Computed values

At the HSE06 on r²SCAN+rVV10 geometries level, a MoSe2-WSe2-MoSe2 sandwich structure with AbA-BaB-AbA stacking order (stacking listed bottom to top, anions in uppercase, layers strained to a common in-plane lattice constant) (remark: not checked against measurements) shows a share of the conduction band minimum on layer 2 from the bottom of 0.00 % and a share of the conduction band minimum on layer 3 from the bottom of 50 %. At the HSE06 on r²SCAN+rVV10 geometries level, a stack of α-In2Se3-type In2S3 (fourfold side down), α-In2Se3-type In2S3 (fourfold side up) and α-In2Se3-type In2S3 (fourfold side down) (bottom to top) in AbBcA BaCcB CaAbC stacking (bottom-up stacking notation, uppercase anions) (remark: not checked against measurements) shows a share of the conduction band minimum on layer 2 from the bottom of 45 % and a share of the conduction band minimum on layer 3 from the bottom of 47 %. At the HSE06 on r²SCAN+rVV10 geometries level, the MoS2-MoS2-WS2 van der Waals stack with stacking sequence AbA-CaC-AbA from the bottom up (stacking listed bottom to top, anions in uppercase, layers strained to a common in-plane lattice constant) (remark: not checked against measurements) shows a share of the conduction band minimum on layer 2 from the bottom of 100 % and a share of the conduction band minimum on layer 3 from the bottom of 0.00 %. According to rev-vdW-DF2 with spin-orbit coupling, a stack of α-In2Se3 (fourfold side down), α-In2Se3 (fourfold side down) and α-In2Se3 (fourfold side up) (bottom to top) in AbBcA BcCaB CbAaC stacking (sites lettered from the bottom, anions in capitals) (remark: not checked against measurements; rough, as the gap is nearly or fully closed) has a share of the conduction band minimum on layer 2 from the bottom of 68 % and a share of the conduction band minimum on layer 3 from the bottom of 26 %. At the r²SCAN+rVV10 level, a 3-layer stack of WSi2N4 in AbBcBbA BaAcAaB AbBcBbA stacking (bottom-up stacking notation, uppercase anions) (remark: not checked against measurements) shows a share of the conduction band minimum on layer 2 from the bottom of 85 % and a share of the conduction band minimum on layer 3 from the bottom of 7 %. At the r²SCAN+rVV10 level, a van der Waals stack of 3 MoSe2 monolayers in AbA/BcB/AbA registry (bottom-up stacking notation, uppercase anions) (remark: not checked against measurements) shows a share of the conduction band minimum on layer 2 from the bottom of 43 % and a share of the conduction band minimum on layer 3 from the bottom of 29 %.